Task: estimate the DFT-r2SCAN result for Mo2WAl intermetallic (Imm2).
Answer: DOS near E_F (about ±0.4 eV) 0.650 states/eV per atom and enthalpy of mixing ΔH_mix from the Immm end members Mo3Al and W3Al -7.525 meV/atom

Task: estimate the PET-MAD-S 1.6 (machine-learned potential) result for Mo substituting for Hf in Hf3NbN4 (Pm-3m) (1 in 12).
Answer: substitution energy E_sub 2.9 eV

Task: estimate the DFT-PBE result for the ordered Cs0.5Na0.5Cl(11-20) surface (R-3m) (slab thickness = 6.7 Å).
Answer: valence band maximum below the vacuum level 5.5 eV

Task: estimate the DFT-PBE result for the (10-10) surface of Sc2InN3 (P-3m1) (5.6 Å film) (remark: doubtful: it includes the strain energy of another functional's geometry).
Answer: surface energy γ 2.8 J m-2

Task: estimate the rSCAN result for a neutral S vacancy (V_{S}) in titanium disulfide (I4_1/amd) (sulfur-rich, 24 atoms/cell) (remark: doubtful: it includes the strain energy of another functional's geometry).
Answer: formation energy E_f 1.9 eV

Q: What does DFT-r2SCAN give for ZnCdRh4O8 (zinc cadmium rhodium oxide) (F-43m)?
A: The enthalpy of mixing ΔH_mix from the Fd-3m end members ZnRh2O4 and CdRh2O4 is 14.4 meV/atom.

Task: estimate the rVV10 result for a sheet of molysite (FeCl3) (R-3) (1 layer) (remark: not the ground state).
Answer: largest local spin magnetic moment μ_spin 3.819 Bohr magnetons

Q: What does DFT-r2SCAN give for Ag3Cu4Al3 (P3m1)?
A: The DOS near E_F (about ±0.4 eV) is 0.226 states/eV per atom.

Q: What does DFT-PBEsol give for Na4InVO6 (sodium indium vanadium oxide) (Cm)?
A: The atomic volume is 15 Å3/atom.

Task: estimate the DFT-PBEsol result for Fe5Pt2Ni3 (P4/mmm).
Answer: DOS near E_F (about ±0.4 eV) 0.851 states/eV per atom, DOS spin polarization near E_F -42.87 % and largest local spin magnetic moment μ_spin 2.714 Bohr magnetons

Q: What does MACE-MPA-0 (machine-learned potential) give for Sr4NbSnTi2O12 (I4/mmm)?
A: The G_Hill is 92.90 GPa, the Young's modulus (Voigt–Reuss–Hill average) is 233.6 GPa and the ω_max(Γ) of the simulation cell is 771.9 cm⁻¹.

Task: estimate the PET-MAD-S 1.6 (machine-learned potential) result for In2AlGaAs3Sb (Pm).
Answer: E_form -0.4 eV atom⁻¹

Task: estimate the DFT (LDA) result for a sheet of 3R-MoSSe (R3m) (1 layer).
Answer: energy of cleavage 0.3 J m-2

Task: estimate the DFT (LDA) result for the ordered Ge0.4Si0.6(001) surface (C2/m) (film thickness: 5.3 Å, termination: H).
Answer: electron affinity χ 3.1 eV

Q: What does DFT-PBE give for a (0001)-oriented film of silver (~12 Å thick, outermost Ag replaced by Au)?
A: The nearest-neighbor distance averaged over all atoms is 2.917 angstrom, the vertical distance between the top and bottom atoms is 9.661 angstrom and the shortest interatomic distance between a substituted site and the remainder of the film is 2.961 angstrom.

Q: What does DFT-r2SCAN give for In2CN (R-3m)?
A: The DOS near E_F (about ±0.4 eV) is 0.383 states/eV per atom.

Q: What does DFT-HSE06 give for a sheet of Janus SnSSe (P3m1) (3 layers) (remark: doubtful)?
A: The electron affinity χ is 4.9 eV.

Q: What does DFT-PBE give for the (010) surface of InGaAlAs3 (indium gallium aluminum arsenide) (Imm2) (slab thickness = 6.2 Å)?
A: The nearest-neighbor distance averaged over all atoms is 2.520 angstrom, the film thickness measured between the outermost atomic centers is 4.771 angstrom and the minimum nearest-neighbour distance is 2.468 angstrom.

Task: estimate the DFT-PBEsol result for the (010) surface of CdZn2O3 (Imm2) (10.0 Å film).
Answer: calculated bandgap energy 0.8 eV

Q: What does DFT-HSE06 give for Sn2TiSiO8 (Immm)?
A: The calculated bandgap energy is 3.5 eV.

Q: What does GLLB-SC give for CdZn2S2Se (Imm2)?
A: The calculated bandgap energy is 2.4 eV.

Task: estimate the PBE+D3(BJ) result for SnZnSe2 (tin zinc selenide) (R3m).
Answer: E_form -0.4 eV atom⁻¹

Task: estimate the PBE+D3(BJ) result for a 2D form of BiSb3Se4Te2 (Pm) (1-layer).
Answer: nearest-neighbor distance averaged over all atoms 2.848 angstrom, vertical distance between the top and bottom atoms 7.246 angstrom, a-axis length 4.108 angstrom and lattice constant b 7.129 angstrom

Q: What does DFT-r2SCAN give for Hf on the Ti site (Hf_{Ti}) in TiNbCN (R3m) (on 1 of 7 sublattice sites) (remark: doubtful: it includes the strain energy of another functional's geometry)?
A: The substitution energy E_sub is 0.0 eV.

Q: What does DFT-r2SCAN give for a neutral Sb vacancy (V_{Sb}) in InAlPSb (Pmm2) (32-atom supercell, elemental reference states) (remark: doubtful: it includes the strain energy of another functional's geometry)?
A: The formation energy E_f is 2.6 eV.

Q: What does DFT-PBE give for TaNb3AsP3 (Cm)?
A: The DOS near E_F (about ±0.4 eV) is 0.249 states/eV per atom.

Q: What does revPBE+D3 give for a 2D form of BiSbSTe2 (R3m) (1-layer) (remark: doubtful)?
A: The valence band maximum below the vacuum level is 6.2 eV.

Q: What does PBE+D3(BJ) give for a 2D form of BiSbSeTe2 (C2/m) (1-layer)?
A: The E_form is -0.2 eV atom⁻¹.

Task: estimate the LDA+U result for the TiGeO4(001) surface (I4_1/a) (slab thickness = 7.7 Å).
Answer: electron affinity χ 4.8 eV

Task: estimate the PBE0@PBE result for the monoclinic indium germanate(110) surface (slab thickness = 10.5 Å).
Answer: electron affinity χ 5.1 eV

Q: What does WC give for a 2D form of α-titanium trichloride (2L)?
A: The DOS near E_F (about ±0.2 eV) is 0.668 states/eV per atom, the DOS spin polarization near E_F is 99.93 % and the largest local spin magnetic moment μ_spin is 0.801 Bohr magnetons.

Q: What does rigid-ion Morse (force field) give for the (11-20) surface of MgZnO2 (R3m) (6.4 Å film)?
A: The surface energy γ is 1.3 J m-2.